DFT results

Within DFT-PBEsol, Hf₂OSe [R3m, no. 160] is found to have an average volume per atom of 15.0 Å³/atom.
Within DFT-r2SCAN, ordered Cd₀.₂₅Hg₀.₂₅Zn₀.₅Se [R3m, no. 160] is found to have an average volume per atom of 25.9 Å³/atom.
Within DFT-PBEsol, La₆Zn₄AlSn [I4/mmm, no. 139] is found to have an average volume per atom of 26.0 Å³/atom.
Within N12, AuAlS₂ [P2/c, no. 13] (+1.5% strain applied along the [001] axis) is found to have an average volume per atom of 18.3 Å³/atom.
YHBr₂ [P6₃/mmc, no. 194] (-2.4% equibiaxial strain in (0001)) was studied in HSE06+D3, where its average volume per atom equals 21.7 Å³/atom.
VP4 [C2/m] was studied in DFT (LDA), where its average volume per atom equals 15.0 Å³/atom.
TiNb2Al2 [P4/mbm] was studied in HSEsol+SOC, where its average volume per atom equals 16.5 Å³/atom.
Rb₃ClBr₂ [P-3m1, no. 164] was studied in DFT-HSE06, where its average volume per atom equals 40.5 Å³/atom.
Cu₂Al [Cmmm, no. 65] was studied in HISS (remark: doubtful: it relaxed to a cell whose proportions differ from the given one's by over 8%), where its average volume per atom equals 12.6 Å³/atom.
B3 beryllium selenide was studied in DFT (LDA), where its average volume per atom equals 16.4 Å³/atom.
Co₄Zn [I4/m, no. 87] (at a pressure of 12 GPa) was studied in DFT-PBEsol, where its average volume per atom equals 10.3 Å³/atom.
Mn₂RuC₆As₆ [P-31m, no. 162] was studied in DFT-HSE06, where its average volume per atom equals 22.7 Å³/atom.